trigonal Al₂NP (P3m1), under biaxial strain of +2% in the (11-20) plane
functional: DFT (PBE)
strain component in the direction normal to (11-20): -1.475 %

Nb2ZrO6 (Immm), -2.25% biaxial strain in the (001) plane
functional: DFT (PBE)
density of states within about 0.2 eV of the Fermi energy: 0.975 states/eV per atom
average in-plane normal stress (+ tensile, − compressive): -9.209 GPa

rutile HfO₂ (P4₂/mnm)
functional: PBE0@PBE
computed bandgap energy: 6.48 eV
experimental value: HfO2 (phase not stated): band gap 5.68 eV (approximate value)

orthorhombic Al₃P₂As (Imm2), [001] axis strained uniaxially by -1%
functional: PET-OMAD-S (machine-learned potential)
V/N: 21.2 A^3/atom

tetragonal tin silicide SnSi₃ (P-4m2)
functional: HSEsol
computed minimum direct band gap: 1.025 eV

rhombohedral LiPF₆ (R-3), under biaxial strain of +2% in the (0001) plane
functional: DFT (PBEsol)
computed minimum direct band gap: 7.523 eV

rhombohedral GdKSeTe (R3m), under biaxial strain of +0.75% in the (0001) plane
functional: MACE-MPA-0+D3(BJ) (machine-learned potential)
V/N: 32.1 A^3/atom

tetragonal Sc₂LaS₄Br (P4/mmm)
functional: DFT (PBEsol)
bulk modulus B0: 57 GPa

tetragonal Al₂SbAs (P-4m2)
functional: DFT-LDA
V/N: 25.6 A^3/atom

tetragonal sodium gold nitride NaAu₂N (P4/mmm)
functional: SevenNet-l3i5 (machine-learned potential)
V/N: 21.2 A^3/atom

Pt4CuAl10 (I4/mmm), +1.2% uniaxial strain along [110]
functional: EAM (force field)
V/N: 17.0 A^3/atom

rock-salt RbI (Fm-3m), under 1 GPa pressure
functional: MS2
computed bandgap energy: 4.72 eV
experimental value: RbI (Fm-3m) at ambient pressure: band gap 6.37 eV

Zn2STe (P-4m2)
functional: DFT (PBEsol)
C33: 84.39 GPa
C44: 36.60 GPa
ν (Hill average): 0.304
longitudinal sound velocity vl (polycrystalline): 4.384 km s⁻¹
vt (polycrystal): 2.328 km s⁻¹
elastic Debye temperature θD: 271.2 K

Pb2ZrHfO6 (I4mm)
functional: WC
directionally averaged hole effective mass (harmonic mean): 0.564 m0

LaYGeI2, sheet, -0.75% biaxial strain in its plane
functional: PW91+SOC
computed minimum direct band gap: 0.452 eV

orthorhombic Fe₃Pt₂Ni₃ intermetallic (Pmmm), under biaxial strain of -0.5% in the (010) plane
functional: DFT (PBEsol)
V/N: 12.0 A^3/atom